Calculated properties

We ran DD-PBE0 on HSE06 geometries on the Y–vacancy complex (Y$_\text{Al}$–V$_\text{N}$) in 2H-AlN (charge +2, spin 1/2, about Cs symmetry, nucleus: Al with 4 N at 1.88 to 1.94 Å, 2.95 Å from the atom with the most spin, mean of 2 alike) (remark: rough, as it's sensitive to the k-mesh; the isotropic part lacks core polarization) and found that its isotropic ²⁷Al hyperfine coupling a is 12.4 MHz and its axial ²⁷Al hyperfine coupling b (A∥ = a + 2b) is 0.60 MHz.